Simulation summary

We ran B3LYP-D4/C-PCM on the second transition structure along the aqueous reaction pathway for F⁻-mediated Ge–Si scission in SiGe modeled as a Ge(SiH3)(OH)2-SiH3 cluster (4 further explicit waters, etchant at 1 mol/L, associative path; at this point: Ge-Si breaks) and found that its germanium–silicon separation along the bond to the leaving group is 3.545 Å and its absolute value of the imaginary frequency is 66 cm⁻¹.
When the third transition state in the aqueous cleavage of the Ge-Si bond of Ge(OH)2F-SiH3 (a cluster model of SiGe) by water (3 further explicit waters, in pure water, associative path; at this point: 2 H transfers) is calculated with B3LYP-D4/C-PCM, the germanium–silicon separation along the bond to the leaving group is 4.087 Å and the absolute value of the imaginary frequency is 100 cm⁻¹.
We ran B3LYP-D4/C-PCM on the second transition structure along the aqueous reaction pathway for F⁻-mediated Ge–Si scission in SiGe modeled as a Ge(OH)2F-SiH3 cluster (3 further explicit waters, etchant at 1 mol/L, associative path; at this point: Ge-Si breaks) and found that its germanium–silicon separation along the bond to the leaving group is 3.532 Å and its absolute value of the imaginary frequency is 114 cm⁻¹.